Calculated properties

## zinc-blende InP (space group F-43m), Be on In's site next to a vacancy of P, charge 0, atom: Be with 3 P at 2.14 Å, part of the defect
DFT-r2SCAN results
remark: the vacancy's electrons may be shared out unevenly
QTAIM atomic charge of Be in the ground state: 1.57 e

## amorphous GaZnO_x (Ga/Zn = 1/1), O atom (bonded to 2 Ga and 1 Zn; 3.17 Å from the defect) at an O vacancy holding one H (charge +1; as H on metal; the missing O was bonded to 2 Ga and 1 Zn; nearest metals Ga at 1.8 Å, Zn at 2.0 Å, Ga at 3.1 Å, Ga at 3.5 Å and Zn at 3.6 Å)
DFT-r2SCAN results
remark: such values missed their lab check; a learned potential made the glass
nuclear quadrupole coupling constant C_Q of ¹⁷O: 4.72 MHz
η (EFG): 0.55

## bare iridium (111) substrate, band of the Ir-C stretch of CH2 bonded to C and Ir (one mode per cell) at the reacting site before the step ZnEt* → Zn* + Et* (earlier: ZnEt2 dissociates at its bond to Et), 1.0 nm² cell
r²SCAN+rVV10 results
mean internuclear distance r of the bonds taking part in the stretch: 2.128 Å

## β-Si3N4 (space group P63/m), interstitial Rh, charge 0, spin 1/2, about C1 symmetry, nucleus: Si with 4 N at 1.74 to 1.76 Å, 2.52 Å from the atom with the most spin
DD-PBE0 on HSE06 geometries results
atomic spin population (Voronoi partitioning): -0.007 electrons

## amorphous HfO2 with 6.7 OH per nm², band of the O-H stretch of hydrogen-bonded OH bonded to two Hf (the lower in wavenumber of 2 such; one mode per cell) at the reacting site after the step O-HfCl3* + H2O → O-HfCl2(OH)* + HCl (earlier: HfCl4 binds at O-H and loses Cl as HCl), 1.2 nm² cell
r²SCAN+rVV10 results
remark: such values missed their lab check in r2SCAN+rVV10; one small patch, and a learned potential made the glass; the product may have lower forms
harmonic wavenumber: 2587 cm-1
harmonic wavenumber with deuterium substituted for hydrogen: 1890 cm-1

## monoclinic ZrO2, N atom occupying an O lattice site next to a Sc atom occupying a Zr lattice site, charge -1, spin 1/2, on the O site with 4 Zr at a mean 2.21 Å, about C1 symmetry, nucleus: O with 2 Zr at 2.05 to 2.13 Å and 1 Sc at 2.07 Å, 2.64 Å from the atom with the most spin
DFT-HSE06 results
remark: this charge is never the stable one
smallest-magnitude principal value of the ¹⁷O hyperfine tensor: -6.85 MHz
¹⁷O principal hyperfine coupling constant (middle by magnitude): -7.03 MHz
¹⁷O principal hyperfine coupling constant (largest in magnitude): -28.3 MHz
core-polarization contribution to the ¹⁷O isotropic hyperfine coupling constant: 5.70 MHz

## a 5-atom Mg cluster on bare tetragonal W2N(001), of the β-Mo2N type, unreacted with the surface
r²SCAN+rVV10 results
remark: this method missed its lab check; a larger cell may hold a lower, longer shape; the program warned about an electronic state; the slab's magnetism may be an artefact; the surface is metastable, as it has a lower form
energy difference between heaped or upright and flat-lying structures (former minus latter): 1.40 eV

## amorphous InGaZnO4 (cooled at 3 K/ps), O atom (bonded to 1 In, 1 Ga and 2 Zn; 2.82 Å from the defect) (the lower in coupling of 2 such) at an O vacancy with one H 3.7 Å away (charge -1; as H on metal; the missing O was bonded to 1 In, 1 Ga and 2 Zn; the metals nearest to the vacant site are Ga at 1.2 Å, Ga at 1.7 Å, Ga at 2.8 Å, Zn at 3.0 Å and In at 3.3 Å)
HSE06 on r²SCAN geometries results
remark: such values missed their lab check; a learned potential made the glass; it may ionize in a larger cell; metals trap two of the electrons, and in HSE06 such forms are almost never as stable as charge +1; the sign means little, as η is near 1
nuclear quadrupole coupling constant C_Q of ¹⁷O: -1.48 MHz

## 4H-SiC (space group P63mc, hexagonal), P atom occupying a C lattice site next to a vanadium atom occupying a Si lattice site, 4H polytype, charge 0, C3v symmetry, atom: the defect's P, with 3 Si and 1 V as neighbours
HSE06 at r²SCAN's lattice results
largest wavenumber from the one-atom partial Hessian (rest of the lattice frozen): 460 cm-1

## reaction Ru(cymene)(chd)* → Ru(cymene)* + chd* on Ru(10-11), chd: 1,3-cyclohexadiene, cymene: p-cymene
harmonic transition-state theory on optB88-vdW//rev-vdW-DF2 results
remark: the same calculation in rev-vdW-DF2 missed its lab check on barriers; the path may rise further; only an estimate, as no saddle converged
log10 of the rate constant of the forward reaction in s⁻¹ at 200 °C: 0.4
log10 of the rate constant of the forward reaction in s⁻¹ at 300 °C: 2.6
log10 of the rate constant of the forward reaction in s⁻¹ at 400 °C: 4.1
log₁₀(k_−1/s⁻¹), reverse step, per site with θ = 1 for each reacting adsorbate, T = 300 °C: -25.7
log10 of the reactive uptake coefficient per gas-surface collision at T = 300 °C: 0.0

## H2* → 2 H* on silicon-terminated tetragonal WSi2(112) precovered with 12.1 oxygen atoms per square nanometre, 1.24 nm² cell
harmonic transition-state theory on RPBE//rev-vdW-DF2 results
remark: the barrier may be too high, as the path starts above the reactants' lowest state; the surface itself rearranges; the layer rearranges into a higher form than its reference, and a lower one may exist; may include a further rebuilding of the surface
base-10 logarithm of the reaction probability per incident gas molecule at 300 °C, if not blocked by the layer: -11.7

## NO adsorbed on Rh(100)
rev-vdW-DF2 results
remark: this method missed its lab check
adsorption energy E_ads (negative = bound): -2.74 eV
formation energy w.r.t. NH3(g) + H2O(g) + H2(g): 1.47 eV

## bare Ni(111), ordered monolayer of the carboxylic acid C7HF5O2 (R-COOH → RCOO* + ½ H2, R = pentafluorophenyl), 2.75 molecules per nm², 1 per cell
r²SCAN+rVV10 on rev-vdW-DF2 geometries results
remark: not checked against measurements
average reaction energy per adsorbate (uncoated surface and gas as reference, negative = favourable): -1.51 eV
work function Φ of the uncoated substrate: 5.01 eV

## amorphous Ga2O3 (a-Ga2O3), O atom (neighbours Ga at 1.82 Å (which has 4 O), Ga at 1.84 Å (5 O), Ga at 2.34 Å (4 O); 2.8 Å from the defect) at an O vacancy (charge 0; the missing O was bonded to 3 Ga; nearest metals Ga at 1.7 Å, Ga at 1.7 Å, Ga at 2.1 Å, Ga at 3.1 Å and Ga at 3.2 Å)
HSE06 ΔSCF on r²SCAN geometries results
remark: not checked against measurements; a learned potential made the glass
oxygen 1s core-level binding energy minus its mean value in the film without defects: -0.85 eV

## PFO(ads) on Co(0001)
RPBE//rev-vdW-DF2 results
remark: the same calculation in rev-vdW-DF2 missed its lab check
formation energy relative to H2O(g), PH3(g), HF(g) and H2(g): -1.01 eV

## Ni at the Mo(110)/TaN(0001) coincidence interface with N-terminated WC-type TaN, one solute atom per 1.05 nm², matched at 15:14 surface cells, rotated by 0.4°, TaN strained by 1.4% and -0.7%
DFT-r2SCAN results
remark: not checked against measurements; an idealized interface, with no sites tried inside the TaN; the fracture surfaces are metastable
free-surface segregation energy of a solute from a substitutional site in bulk Mo to the Mo fracture surface (negative if bound): -1.46 eV

## O vacancy with 2 N in place of 2 O beside it near the interface of orthorhombic HfO2(100) on amorphous SiO2, 0.7 Å into the orthorhombic HfO2 from interface 1
DFT-HSE06 results
remark: one site in one model; a metastable level; includes a wider rearrangement of the stack; this method missed its lab check
position of the +1/0 level above the valence-band top of orthorhombic HfO2: 2.10 eV

## C interstitial near the interface of SiO2 on both c-plane faces of 4H-SiC (model no. 3), 1.5 Å into the 4H-SiC from interface 1, the Si face, (0001), of 4H-SiC against SiO2, bonded to 2 C + 1 Si at charge +2, bonded to 1 C + 3 Si at charge -2
HISS results
remark: one site in one model; the defect moves or rebonds away from this site; its depth differs with its charge; the same calculation in HSE06 missed its lab check
thermodynamic charge-state transition energy (+2/+1) measured from the valence band top of 4H-SiC: 0.44 eV
thermodynamic charge-state transition energy (+1/0) measured from the valence band top of 4H-SiC: 1.44 eV

## a-InGaZnO (In:Ga:Zn = 4:1:1), In atom (bonded to 4 O; 3.28 Å from the defect) at an O vacancy with one H 3.6 Å away (charge -1; as H on metal; the missing O was bonded to 2 In, 1 Ga and 1 Zn; the metals nearest to the vacant site are Zn at 1.8 Å, In at 1.8 Å, Zn at 2.5 Å, In at 2.7 Å and In at 3.5 Å)
DFT-r2SCAN results
remark: not checked against measurements; a learned potential made the glass; it may ionize in a larger cell; metals trap two of the electrons, and in HSE06 such forms are almost never as stable as charge +1; without the cell's charged background, about 0.2 eV higher per unit of positive charge; with the core hole its sign may differ
ΔEB(In 1s, initial state) with respect to the pristine-film In average: 0.36 eV
In 1s BE shift (initial state only, same atom, defective minus pristine): -0.01 eV

## amorphous Ga-Zn oxide (Ga:Zn = 1:2), Zn atom (bonded to 3 O at 1.84 to 2.01 Å), defect-free, quenched sample 7
r²SCAN with semicore states results
remark: such values missed their lab check; a learned potential made the glass
⁶⁷Zn quadrupolar coupling constant C_Q: 54.6 MHz

## amorphous In-Ga oxide (In:Ga = 1:1), In atom (bonded to 6 O; to 5 O without the defect; 2.67 Å from the defect) at two interstitial H from a split H2 (charge 0; as one H on metal and a hydroxyl; the metals nearest to either H are In at 1.8 Å, Ga at 2.3 Å, In at 2.7 Å, In at 2.7 Å and In at 2.8 Å)
LAK on r²SCAN geometries results
remark: such values missed their lab check, which had only other elements; a learned potential made the glass
¹¹⁵In quadrupolar coupling constant C_Q: -275 MHz

## arsenic-doped diamond (Fd-3m, 1.56% of C sites substituted, 2.8×10²¹ cm⁻³), periodic array of neutral dopants, at the undoped r2SCAN lattice, no spin-orbit coupling
DFT-r2SCAN results
remark: not checked against measurements
EF relative to the CB edge (undoped host, rigid bands, equal number of added electrons): 0.421 eV
density of states at EF with the host bands unperturbed and EF shifted to give the same electron concentration: 1.1e+22 per eV per cm³

## α-cristobalite SiO2(101) with 4.9 single silanols per nm², band of the bend of OH bonded to Si (the higher in wavenumber of 2 such; one mode per cell) at the reacting site after the step O-HfI3* + NH3 → O-HfI2(NH2)* + HI (earlier: HfI4 binds at O-H and loses I as HI), 1.6 nm² cell
DFT-PBEsol results
remark: not checked against measurements; another conformer than in r2SCAN+rVV10; the product may have lower forms; rough, from few k-points
IIR per cell (in-plane, x + y): 36 km/mol

## bixbyite In2O3, Mo atom occupying an In lattice site next to a N atom occupying an O lattice site, charge +1, spin 1/2, on the In site with 6 O at a mean 2.19 Å, about C1 symmetry, nucleus: In with 6 O at 2.17 to 2.25 Å, 3.44 Å from the atom with the most spin
DFT-HSE06 results
remark: the isotropic part lacks core polarization
A_iso(¹¹⁵In): 47.0 MHz
¹¹⁵In anisotropic HF coupling A_aniso (A∥ = A_iso + 2A_aniso): 0.99 MHz